Task: estimate the HSE06 result for a neutral In-site vacancy (site 1 of 4) in scandium indium gallium nitride (ScIn4GaN6) (Cm, No. 8) (36-atom cell).
Answer: mean outward shift of the defect site's first shell of neighbours 0.222 Å and largest shift of a host atom 0.338 Å